* Cu7Pd (Pmmm), neutral antisite copper on the palladium sublattice, 32 atoms per supercell: LDA average nearest-neighbor outward relaxation at the defect site -0.033 angstrom, maximum host-atom displacement 0.053 angstrom
* O'3-NaNiO2 (C2/m), neutral Ni-on-Na antisite, 36-atom cell: PBEsol (remark: doubtful) average nearest-neighbor outward relaxation at the defect site -0.225 angstrom, maximum host-atom displacement 0.498 angstrom